Computed values

## Mo2Zr3HfSi4 (space group Amm2, No. 38)
r2SCAN+SOC results
ΔE_f: -0.8 eV/atom

## AlIn2BSb4 (space group Cm, No. 8)
PET-OMAD-S (machine-learned potential) results
ΔE_f: 0.2 eV/atom

## Sn2Pb4Te5Se (space group C2/m, No. 12)
PBEsol results
ΔE_f: -0.4 eV/atom

## Pt6Al6NbTi3 (space group Pmm2, No. 25)
r2SCAN+D3(BJ) results
ΔE_f: -0.8 eV/atom

## Ca12EuSr (space group R-3, No. 148)
r2SCAN results
ΔE_f: 0.0 eV/atom

## Ni4Pt7CoFe2 (space group P4mm, No. 99)
HSE06 results
remark: doubtful: the cell isn't fully relaxed
ΔE_f: -0.4 eV/atom

## ZnTa2Br2Cl4 (space group C2/m, No. 12)
r2SCAN+D3(BJ) results
ΔE_f: -1.1 eV/atom

## CdAlInO4 (space group Imma)
r2SCAN results
ΔE_f: -2.2 eV/atom

## Mo5WNb6 (space group Immm, No. 71)
r2SCAN results
ΔE_f: -0.1 eV/atom

## In3Os (space group P42/mnm, No. 136)
TM results
remark: doubtful: it includes the strain energy of another functional's geometry
ΔE_f: 0.0 eV/atom

## In8Mg (space group I4/mmm, No. 139)
r2SCAN results
ΔE_f: 0.0 eV/atom

## MoNbZr (space group Imma, No. 74)
optB88-vdW results
remark: doubtful: it includes the strain energy of another functional's geometry
ΔE_f: -0.1 eV/atom

## Cs2As3 (space group Fmmm, No. 69)
AM05 results
ΔE_f: -0.4 eV/atom

## CdZnBe2Si4P8 (space group C2, No. 5)
r2SCAN+rVV10 results
remark: doubtful: it includes the strain energy of another functional's geometry
ΔE_f: -0.3 eV/atom

## SrCaPd2CuGe3 (space group P1)
rev-vdW-DF2 results
remark: doubtful: it includes the strain energy of another functional's geometry
ΔE_f: -0.6 eV/atom

## Nb4Se3S5 (space group Cm)
optB88-vdW results
remark: doubtful: it includes the strain energy of another functional's geometry
ΔE_f: -1.1 eV/atom

## tetragonal SrHfO3 (space group I4/mcm)
MS2 results
remark: doubtful: it includes the strain energy of another functional's geometry
ΔE_f: -3.4 eV/atom
lab value: SrHfO3 (monoclinic): formation enthalpy = -1827 kJ/mol, or -3.787 eV/atom

## ordered Mg3Si1.5Ge0.5 (space group Amm2, No. 38)
TM results
ΔE_f: -0.1 eV/atom

## Au3Sb2 (space group Pbam, No. 55)
MACE-MPA-0 (machine-learned potential) results
remark: doubtful: it relaxed to a cell whose proportions differ from the given one's by over 8%
ΔE_f: 0.0 eV/atom

## SnAu2Ba (space group R-3m, No. 166)
PBEsol+D3 results
remark: doubtful: it includes the strain energy of another functional's geometry
ΔE_f: -0.5 eV/atom

## Fe2As2SbP (space group C2/m, No. 12)
PET-OMat-S (machine-learned potential) results
ΔE_f: -0.2 eV/atom

## GdYSc2O6 (space group Pmn21)
SevenNet-l3i5+D3(BJ) (machine-learned potential) results
ΔE_f: -3.6 eV/atom

## RhTa3Zr5 (space group Imm2, No. 44)
HSE06 results
ΔE_f: 0.0 eV/atom

## Sn2PdAg3Zr2 (space group Pn-3m, No. 224)
SCAN results
remark: doubtful: it includes the strain energy of another functional's geometry
ΔE_f: -0.3 eV/atom